DFT results

When vacancy-assisted nickel migration in dititanium nitride (Ti<sub>2</sub>N) (space group P4<sub>2</sub>/mnm) (substitutional on the Ti site, paired with V_Ti) is calculated with RPBE on r2SCAN geometries (remark: not checked against measurements), the impurity–vacancy binding energy (positive if attractive) is 0.48 eV. When vacancy-assisted molybdenum migration in scandium trialuminide (Al<sub>3</sub>Sc) (space group Pm-3m) (substitutional on the Al site, paired with V_Al) is calculated with r2SCAN (remark: not checked against measurements), the impurity–vacancy binding energy (positive if attractive) is 0.12 eV. We ran optB86b-vdW on r2SCAN geometries on vacancy-assisted silver migration in titanium(IV) carbide (TiC) (space group Fm-3m) (substitutional on the Ti site, paired with V_Ti) (remark: not checked against measurements) and found that its impurity–vacancy binding energy (positive if attractive) is 2.32 eV. We ran optB86b-vdW on r2SCAN geometries on vacancy-assisted gold migration in dimolybdenum nitride (Mo<sub>2</sub>N) (space group I4<sub>1</sub>/amd) (substitutional on the Mo site, paired with V_Mo) (remark: not checked against measurements; the host's order may not be its lowest; the perfect host can distort, which makes this less sure; may not be converged with the cell's size) and found that its impurity–vacancy binding energy (positive if attractive) is 0.82 eV. We ran r2SCAN on vacancy-assisted aluminum migration in tantalum(IV) carbide (TaC) (space group Fm-3m) (substitutional on the Ta site, paired with V_Ta) (remark: not checked against measurements) and found that its impurity–vacancy binding energy (positive if attractive) is -0.08 eV. We ran PBEsol on r2SCAN geometries on vacancy-assisted cobalt migration in niobium(IV) carbide (NbC) (space group Fm-3m) (substitutional on the C site, paired with V_C) (remark: not checked against measurements; the ideal crystal is unstable in this method) and found that its impurity–vacancy binding energy (positive if attractive) is 0.01 eV. We ran PBEsol on r2SCAN geometries on Fe migration by the vacancy mechanism in TiN (space group Fm-3m) (on N's site, paired with a vacancy of N) (remark: not checked against measurements) and found that its impurity–vacancy binding energy (positive if attractive) is 0.02 eV. When vacancy-assisted ruthenium migration in copper dialuminide (CuAl<sub>2</sub>) (space group I4/mcm) (substitutional on the Al site, paired with V_Al) is calculated with RPBE on r2SCAN geometries (remark: not checked against measurements; a lower resting form in this method isn't counted), the impurity–vacancy binding energy (positive if attractive) is 0.18 eV.